surface decomposition of AlH(CH3)2Cl* to AlH(CH3)2* + Cl* on the Al termination of Ni2Al3(10-11) by harmonic transition-state theory on optB88-vdW//rev-vdW-DF2 (remark: the same calculation in rev-vdW-DF2 missed its lab check on barriers; an earlier saddle may be higher) -> log10(k_f/s⁻¹) at 200 °C 10.6, log10(k_f/s⁻¹) at 300 °C 10.9, log10(k_f/s⁻¹) at 400 °C 11.1, log₁₀(k_−1/s⁻¹), reverse step, per site with θ = 1 for each reacting adsorbate, T = 300 °C 9.3
Si-doped diamond (Fd-3m) with [Si] = 1.4×10²¹ cm⁻³ (0.781 at.% on C sites), neutral dopants in a periodic supercell, undoped r2SCAN lattice parameters, without SOC by LAK on r2SCAN geometries (remark: not checked against measurements) -> electron–dopant scattering potential (rms matrix element × cell volume) for states 0.88 Å⁻¹ apart and 0.00 eV from the band edge 24 eV Å³
HfO2:N,H in the polar Pca21 orthorhombic phase, 3.12% N and 3.12% H anion-site substitution, uniform P → −P switching, O through the cation planes via Pbcm, unstressed Hf32O60N2H2 cell by DFT (LDA) (remark: not checked against measurements) -> ΔE_sw (switching barrier) 159.7 meV per formula unit, energy of the polarization-reversed state with respect to the starting state, for a fixed dopant arrangement 13.9 meV per formula unit, P_sp (half the switching charge along c) 66.1 μC/cm2
α-aluminum(III) oxide, gallium-carbon pair (Ga(Al)–C(Al)), charge 0, spin 1/2, about C1 symmetry, nucleus: O with 1 C at 1.38 Å, 2 Al at 1.95 to 2.15 Å and 1 Ga at 2.23 Å, 1.38 Å from the atom with the most spin by r2SCAN on HSE06 geometries (remark: this charge is never the stable one) -> C_Q(¹⁷O) -9.07 MHz, atomic spin population (Voronoi partitioning) 0.064 electrons
free-standing (111) slab of polar orthorhombic (Pca21) Hf0.5Zr0.5O2 with 6 cation layers, polar axis c, Hf and Zr in alternate planes, with 1 × (OH⁻ added on the positive face and H⁺ added on the negative face), doped with 1 Ge for Hf per 45 Å² cell, dopants in the middle layers by LDA on r2SCAN+rVV10 geometries (remark: not checked against measurements) -> reaction energy for Ge doping that consumes rutile GeO2 and yields monoclinic HfO2 1.130 eV per Ge
Ge vacancy defect near the (001) Ge/HfO2 interface, Ge region, 7.5 Å from its upper (001) boundary with HfO2 (interface no. 1), 4 Ge in the site's first coordination shell by hybrid DFT (HSE06) (remark: one site in one model; one charge is only metastable; not converged with the cell's size; an unsure charge correction; this method missed its lab check) -> vertical charge transition level above the Ge VBM (charge -3 → -4) 1.13 eV, relaxation energy after the vertical transition from charge -3 to -4 0.14 eV, vertical charge transition level above the Ge VBM (charge -4 → -3) 0.85 eV, relaxation energy after the vertical transition from charge -4 to -3 0.14 eV, ΔQ (-3/-4) 2.6 amu^½ Å
BN (F-43m), C on N's site next to Mg on B's site, in its lowest form at each charge by DFT (r2SCAN) (remark: not checked against measurements) -> relaxation volume at charge -1, Fermi level at the top of the valence band 11.8 Å³, relaxation volume in charge state -1 with the Fermi level at the conduction band minimum 11.3 Å³, biaxial strain coefficient of the formation energy ((001) plane, tensile strain positive) in charge state -1, Fermi energy at the valence-band maximum -455 meV/%, lowest slope of formation energy vs. tensile strain among defect orientations, uniaxial stress along [110], charge -1, Fermi level at the valence band maximum -254 meV/%, strain coefficient of the formation energy (tension positive) for uniaxial loading along [110] with free lateral relaxation, most positive over orientations, charge -1, Fermi level at E_V -204 meV/%
reaction MoH2Cp2* + H* → MoH2(Cp)* + CpH* on Mo(111) by rev-vdW-DF2 (remark: this method missed its lab check; an adsorbate's ring lies on the surface, and has nearly left its metal; the saddle is only one stage's, and another may be higher; the barrier may be far too high, as the path may not begin at the reactant's lowest pose; DFT didn't follow the whole path) -> activation energy relative to the separately adsorbed reactants 1.83 eV
O dangling bond (backed by one Si) with added H near the interface of amorphous SiO2 on monolayer MoS2, d_int = 0.5 Å (in a-SiO2, from interface #1) by HSE06+D3(BJ) (remark: one site in one model; includes a wider rearrangement of the stack; a lower structure may be missing; this method missed its lab check) -> passivation energy with atoms taken from or released to H2 molecules, E_F at mid-gap of 1L MoS2 (negative exothermic) -2.52 eV
elemental silicon, hydrogen-silver pair (H(i)–Ag(Si)), defect charge 0, total spin 1, approximate point group C3v by DD-PBE0 on HSE06 geometries (remark: not fully relaxed) -> integrated spin density summed over all Ag sites 0.25 electrons, integrated spin density summed over all H sites 0.04 electrons, integrated spin density summed over all Si sites 1.72 electrons
amorphous In-Zn-O with In:Zn = 1:2, Zn atom (bonded to 4 O at 1.94 to 2.00 Å), melt-quench model no. 7, without defects by r2SCAN with semicore states (remark: such values missed their lab check; a learned potential made the glass; the sign means little, as η is near 1) -> ⁶⁷Zn NQCC (C_Q) -18.1 MHz
polar orthorhombic (Pca21) Hf0.75Zr0.25O2 with Ba on 6.25% of the cation sites and compensating vacancies on 3.12% of the O sites, stress-free, one quasi-random Hf23Zr7Ba2O62 cell by HSE06 on r2SCAN+rVV10 geometries (remark: not checked against measurements) -> calculated band-gap energy (counting any defect levels) 5.29 eV
alpha-quartz GeO2 (P3121), Hf on Ge's site next to Hf on Ge's site, charge +1, spin 1/2, about C1 symmetry, nucleus: O with 2 Hf at 2.09 to 2.13 Å, with the most spin by hybrid DFT (HSE06) (remark: a lower, rearranged state exists) -> a_iso(¹⁷O) -44.1 MHz, ¹⁷O dipolar hyperfine coupling T (A∥ = a_iso + 2T) -126 MHz, C_Q(¹⁷O) -14.7 MHz, quadrupole asymmetry parameter 0.29, atomic spin population (Voronoi partitioning) 0.865 electrons, PAW-sphere s spin population of the atom 0.012 electrons
amorphous mixed oxide of indium, gallium and zinc in the atomic proportions 1:1:2, Zn atom (bonded to 4 O at 1.95 to 2.07 Å), melt-quench model no. 8, without defects by r2SCAN with semicore states (remark: such values missed their lab check; a learned potential made the glass) -> ⁶⁷Zn NQCC (C_Q) -22.5 MHz
O vacancy with 2 N in place of 2 O beside it near the interface of SiO2 on the polar faces of GaN, SiO2/GaN interface #1 (Ga-polar, (0001)), 0.7 Å on the amorphous SiO2 side by hybrid DFT (HSE06) (remark: one site in one model; involves a charge at which two N have bonded as N2 or its anion; its depth differs with its charge) -> net spin polarization N↑ − N↓ in charge state +4 0.00 μ_B
5-fold site on the GaF3(01-12) surface, reaction Ga* + 3 F* + 2 C2H6(g) → Ga vacancy + GaF(C2H5)2(g) + 2 HF(g) at a top Ga atom (originally bonded to 5 F), 2.01 nm^2 surface supercell by HSE06-D3(BJ)//r2SCAN+rVV10 (remark: r2SCAN+rVV10 missed its lab check on which materials etch) -> overall reaction energy, normalized per atom removed 5.78 eV
the aqueous cleavage of the Si-Si bond of SiHF-Si on an edge of a ten-atom cage cut from silicon and capped with H, as on a (100) face (a cluster model of silicon) by NH2O⁻, 3 further explicit waters, etchant at 1 mol/L, associative path by LC-ωPBE-D3(BJ)/SMD//B3LYP-D4 (remark: this method missed its lab check; another path, with a much lower barrier, may be taken instead) -> Gibbs free energy barrier at 25 °C (largest rise from the reactants or any preceding minimum) 57.8 kJ mol⁻¹, base-10 logarithm of the per-bond Eyring rate in s⁻¹ at 25 °C and an etchant concentration of 1 mol L⁻¹ 2.7
hafnium zirconate (Pc), strontium-scandium pair (Sr(Hf)–Sc(Hf)), polar orthorhombic phase, Hf and Zr in alternate (001) planes, charge 0, spin 1/2, about C1 symmetry, nucleus: Sc with 7 O at 2.02 to 2.27 Å, part of the defect, 3.75 Å from the atom with the most spin by PBEsol on HSE06 geometries (remark: transition-metal guests' couplings missed their lab check; a lower, rearranged state exists) -> scandium-45 isotropic hyperfine constant -0.19 MHz, (A_∥ − a_iso)/2 for the ⁴⁵Sc nucleus 0.22 MHz
wet-etch step cleaving the Si-H bond of Si(GeH3)3-H (SiGe cluster model) with HF2⁻ and NH4⁺ in water, associative reaction path, 1 M etchant as a preformed complex, 3 added explicit waters by PBE0-D3(BJ)/SMD//B3LYP-D4 (remark: this method missed its lab check) -> free energy of the pre-reaction complex with respect to the isolated reactants at 25 °C 24.2 kJ mol⁻¹, relative Gibbs energy of the intermediate adduct (25 °C, separated reactants taken as zero) 67.5 kJ mol⁻¹, ΔG‡ of TS2 (Si–H scission with H transfer, 25 °C) measured from the separated reactants 87.1 kJ mol⁻¹, ΔG of the product complex vs. separated reactants (25 °C) -11.9 kJ mol⁻¹
amorphous In-Ga-O with In:Ga = 3:1, H atom (neighbours In at 1.92 Å (which has 5 O), In at 1.94 Å (5 O), In at 2.43 Å (6 O); nearest O at 2.44 and 2.58 Å) at interstitial H (charge -1; as H on metal; nearest metals In at 1.9 Å, In at 1.9 Å, In at 2.4 Å, In at 3.1 Å and In at 3.2 Å) by HSE06 on r2SCAN geometries (remark: such values missed their lab check, which had only other elements; a learned potential made the glass; usually not the lowest form at this charge) -> ²H quadrupole coupling constant C_Q 0.051 MHz, η (EFG) 0.41
bond cleavage in CH3CH(CH3)OH* to yield CH3CH(CH2)OH* and H* on Ir(111) with an acetylacetonate adlayer of 3.1 ligands nm⁻², 1.61 nm² cell, acac: acetylacetonate by optB88-vdW//rev-vdW-DF2 (remark: the same calculation in rev-vdW-DF2 missed its lab check on clean surfaces' barriers; the layer has a lower arrangement that the search missed; the layer rearranges into a higher form than its reference, and a lower one may exist; the search may have missed a lower arrangement of the layer; it binds differently on the clean surface; the clean surface's cell may differ in width) -> difference in gas-referenced transition-state energy between the covered and clean surfaces (covered − clean) 1.05 eV
monoclinic zirconium(IV) oxide (P21/c), zirconium-site manganese, charge -1, spin 2, about C1 symmetry, nucleus: O with 1 Mn at 1.89 Å and 2 Zr at 2.06 to 2.15 Å, 1.89 Å from the atom with the most spin by DD-PBE0 on HSE06 geometries -> a_iso(¹⁷O) 1.07 MHz, ¹⁷O dipolar hyperfine coupling T (A∥ = a_iso + 2T) 2.15 MHz, C_Q(¹⁷O) -3.21 MHz, atomic spin population (Voronoi partitioning) 0.013 electrons
rearranged form of fluorinated wurtzite ZnO(10-10), with F, recoil ejection of Zn from the surface, kick along the outward normal to the Zn atom, which has 4 Zn-F and 1 Zn-O bonds to the surface and lies 1.34 Å below the highest atom, 1.34 nm² cell at 0 K, one trajectory after a recoil of 4.854 eV, the departing fragment being the kicked atoms with any ligands that hung on them, less any that have broken away by r2SCAN molecular dynamics (remark: may be off, as the trajectory didn't conserve energy well) -> restoring force on the departing fragment at 15.32 fs 3.61 eV/Å, restoring force on the departing fragment at 33 fs 1.43 eV/Å, restoring force on the departing fragment at 50.99 fs 1.03 eV/Å, restoring force on the departing fragment at 74.99 fs 1.22 eV/Å, restoring force on the departing fragment at 104.99 fs 1.81 eV/Å, restoring force on the departing fragment at 152.99 fs 1.18 eV/Å
layered hexagonal (held flat) AlN with Mg on 25% of the cation sites and Zr on 25% of the cation sites, with the dopants confined to every second basal plane, Al24Mg12Zr12N48 periodic cell, no epitaxial constraint, relaxed lattice by r2SCAN+rVV10 -> mean Bader charge on Mg atoms 1.71 e, mean Bader charge on Al atoms 2.48 e, mean Bader charge on Zr atoms 2.34 e, mean Bader charge on N atoms -2.25 e